DFT results

* RbGaSi₃O₈ (space group P-1, no. 2): r2SCAN conduction-band density-of-states effective mass 0.49 m0, N_c at room temperature 8.7e+18 cm^-3, gap to the next-higher conduction band 2.40 eV, hole effective mass 9.1 m0, m*_DOS,h 11 m0, effective valence band density of states (300 K) 9.5e+20 cm^-3
* CrIrGa₂ (space group Fm-3m, no. 225): r2SCAN imaginary part of the interband dielectric function at 0.5 eV 37, imaginary part of the interband dielectric function at 0.75 eV 30, imaginary part of the interband dielectric function at 1 eV 22, imaginary part of the interband dielectric function at 1.25 eV 19, imaginary part of the interband dielectric function at 1.5 eV 18, imaginary part of the interband dielectric function at 2 eV 15
* Cs₂CoMnS₄ (space group Fddd, no. 70): r2SCAN+SOC magnetocrystalline anisotropy K 0.011 MJ/m³, magnetocrystalline anisotropy energy 0.0075 meV per magnetic atom
* Y₅ZrIn₆ (space group C2/m, no. 12): r2SCAN distance between the nearest zirconium and indium atoms 3.20 Å, distance between the nearest yttrium and indium atoms 3.24 Å
* YScZn₄ (space group P6/mmm, no. 191): r2SCAN average volume per atom 18.6 Å^3/atom
* Zr₆MnIn₂ (space group P-62m, no. 189): r2SCAN B_0 88 GPa
* Cs2Tb2HfTe6 (space group C2/m): r2SCAN+rVV10 shifted to the HSE06 gap (remark: 4f levels left out) calculated E_onset − E_g 0.75 eV, lowest photon energy with direct absorption coefficient α_dir ≥ 10 μm⁻¹ 2.33 eV, linear absorption coefficient (direct transitions, 589 nm) 0.27 per μm, ideal PCE at 0.5 μm absorber thickness (direct transitions only) 11.7 %
* Ca₃NiIn₃Sn₂ (space group P-62m, no. 189): r2SCAN distance between the nearest nickel and indium atoms 2.83 Å, distance between the nearest indium and tin atoms 3.00 Å, distance between the nearest calcium and nickel atoms 3.04 Å